{"compound": "Sc2InAlN4", "space_group": "C2/m", "system": "(010) surface, 4.8 Å film", "method": "DFT (PBE)", "electron affinity [eV]": 3.56}
{"compound": "diamond-cubic Sn", "system": "(110) slab, H-passivated thin film, t = 4.7 Å", "method": "DFT (LDA)", "electron affinity [eV]": 3.71}
{"compound": "AgBaAs", "space_group": "P6₃/mmc", "system": "(112̄0) slab, 4.5 Å thin film", "method": "optB88-vdW", "electron affinity [eV]": 2.84}
{"compound": "Cs₂BrI", "space_group": "P4/mmm", "system": "(110) slab, 12.4 Å thin film", "method": "HSE06@PBE", "electron affinity [eV]": 1.24}
{"compound": "SiSe₂", "space_group": "I4̄2d", "system": "(110) slab, 8.0 Å thin film", "method": "PBE+D3", "electron affinity [eV]": 4.20}
{"compound": "AlBNP", "space_group": "P3m1", "system": "(112̄0) slab, 6.3 Å thin film", "method": "DFT (r2SCAN)", "electron affinity [eV]": 3.18}
{"compound": "γ-CuCl", "system": "(110) slab, 9.4 Å thin film", "method": "DFT (PBEsol)", "electron affinity [eV]": 4.19}
{"compound": "B₂AlN₃", "space_group": "I4̄m2", "system": "(100) slab, 4.1 Å thin film", "method": "PBE0@PBE", "electron affinity [eV]": 4.44}
{"compound": "AgBiSCl2", "space_group": "Cmcm", "system": "(100) surface, 4.0 Å film", "method": "DFT (PBE)", "electron affinity [eV]": 4.55}
{"compound": "GaSb", "system": "(110) slab, 8.6 Å thin film", "experiment": "electron affinity = 4.06 eV (single crystal, (110) face, photoelectric threshold minus gap)", "method": "DFT (PBE)", "electron affinity [eV]": 3.75}
{"compound": "CdCl₂", "space_group": "R3̄m", "system": "freestanding sheet, 2-layer-thick film", "method": "PBEsol+D3(BJ)", "electron affinity [eV]": 4.27}
{"compound": "Mg3ZnCd2Te6", "space_group": "Cm", "system": "(010) surface, 6.8 Å film", "method": "HSE06@PBE", "electron affinity [eV]": 3.25}
{"compound": "AlGaInSb₃", "space_group": "Imm2", "system": "(010) slab, 8.9 Å thin film", "method": "DFT (PBEsol)", "electron affinity [eV]": 4.07}
{"compound": "ZnMgSe₂", "space_group": "R3m", "system": "(112̄0) slab, 8.1 Å thin film", "method": "DFT (PBEsol)", "electron affinity [eV]": 3.58}
{"compound": "ferroelectric LiNbO3", "space_group": "R3c", "system": "(11-20) surface, 5.1 Å film", "experiment": "LiNbO3 (R3c): electron affinity = 1.5 eV", "method": "DFT (LDA)", "electron affinity [eV]": 3.38}
{"compound": "ZnHgSe₂", "space_group": "P6₃mc", "system": "(101̄0) slab, 11.0 Å thin film", "method": "DFT (PBE)", "electron affinity [eV]": 4.78}
{"compound": "WMoSe2Te2", "space_group": "Pmn21", "system": "sheet, 1 layer", "method": "r²SCAN+D3(BJ)", "remark": "doubtful", "electron affinity [eV]": 4.54}
{"compound": "wurtzite ZnSe", "system": "(101̄0) slab, 3.5 Å thin film", "experiment": "ZnSe (cubic, F-43m): electron affinity = 4.09 eV", "method": "DFT (LDA)", "electron affinity [eV]": 3.80}
{"compound": "Pb5Se3Te2", "space_group": "C2/m", "system": "(100) surface, 19.1 Å film", "method": "DFT (PBEsol)", "electron affinity [eV]": 4.11}
{"compound": "CdSe", "system": "(101̄0)-cut slab, t ≈ 8 Å, outermost Se atoms replaced with Te", "method": "hybrid DFT (HSE06)", "electron affinity [eV]": 3.83}
{"compound": "GaAgSbCl", "space_group": "R3m", "system": "(112̄0) slab, 6.5 Å thin film", "method": "HSE06+D3(BJ)", "electron affinity [eV]": 3.94}
{"compound": "wurtzite MgSe", "space_group": "P63mc", "system": "(11-20) surface, 8.4 Å film", "method": "DFT (PBEsol)", "electron affinity [eV]": 3.52}
{"compound": "GeAsSe", "space_group": "Pnna", "system": "sheet, 2 layers", "method": "hybrid DFT (HSE06)", "electron affinity [eV]": 3.70}
{"compound": "In₂SeS", "space_group": "P3m1", "system": "freestanding sheet, 4-layer-thick film", "method": "DFT (LDA)", "remark": "doubtful", "electron affinity [eV]": 5.54}